Computed values

At the HSE06-D3(BJ)//r2SCAN+rVV10 level, the reaction [C4H9O3P]H* + HfCl4 → [C4H9O3P]HfCl3* + HCl at a full inhibitor layer of butylphosphonic acid (bound by BuPO3H2 + OH* → PC4H10O3* + H2O; 3.4 per nm²), less one molecule per cell, on amorphous SiO2 with 4.1×10¹⁴ OH/cm² (in-plane cell area 1.45 nm²) (remark: not checked against measurements; one patch of a glass that a learned potential made; the separated products may be too high; the slab has a lower form) shows an energy of the separated products relative to the separated reactants of -1.18 eV.
At the rev-vdW-DF2 level, CH3C(CH2)CHC(CH3)CH2O* → CH3C(CH)CHC(CH3)CH2O* + H* on Ru(0001) (remark: not checked against measurements) shows a ΔE of reaction with adsorbates at infinite separation of -0.53 eV.
At the rev-vdW-DF2 on r2SCAN+rVV10 geometries level, the reaction Si-O + NH3 → Si-NH2 + H-O of one molecule with one Si-O bond in BPSG oxide with atomic ratios B/Si = 3/14 and P/Si = 2/14 (simulation cell Si28B6P4O75) (avg. over 3 typical bond sites) (remark: the same calculation in r2SCAN+rVV10 missed its lab check on reaction energies; the glass is a bond-switching model) shows a reaction energy relative to the gas-phase molecule and the pristine glass (negative = exothermic) of 0.77 eV.
According to rev-vdW-DF2//r2SCAN+rVV10, the reaction MoCl5 → MoCl4* + Cl* at a full inhibitor layer of bis(dimethylamino)dimethylsilane (bound by SiMe2(NMe2)2 → SiC4H12N* + C2H6N*; 1.3 per nm²) on bare W(110) surface (in-plane cell area 1.48 nm²) (remark: not checked against measurements; the inhibitors move aside, over an unknown barrier) has a reaction energy to the adsorbed products, relative to the separated reactants of -3.63 eV.